Within r²SCAN, substitutional P on Mo sites at the (103)[010] symmetric tilt grain boundary of C11b-MoSi2 (replacing Mo at the most open boundary site, coverage of one solute atom per 0.99 nm²) (remark: not checked against measurements) is found to have a segregation energy from substitutional solution in the MoSi2 bulk (negative when the solute is bound) of -1.49 eV.